## HfTiZr2O8 (space group P1)
DFT (PBE) results
mixing enthalpy with respect to P21 HfZrO4 and P21 TiZrO4: -5.785 meV per atom